Calculated properties

clean (10-10) surface of β-Si$_3$N$_4$, Cl atom (bonded to Si of the surface) of reacted SiH2Cl2 (split into ClH2Si (on N) and Cl (on Si)), coverage 0.76 per nm² by HSE06 ΔSCF on r2SCAN+rVV10 geometries (remark: its lab check passed, but had no case like this; other products may be lower) -> core-level Cl 2p3/2 binding energy (from the vacuum level of the adsorbate-free surface, calibrated to one measured line) 205.39 eV
bare m-HfO$_2$(-111) surface, Cl atom (bonded to Si; one of 3 alike) of intact adsorbed Si2Cl6, coverage 0.76 per nm² by r2SCAN ΔSCF on r2SCAN+rVV10 geometries (remark: its lab check passed, but had no case like this; at best metastable, as a reacted form is lower) -> core-level Cl 2p3/2 binding energy (from the vacuum level of the adsorbate-free surface, calibrated to one measured line) 204.77 eV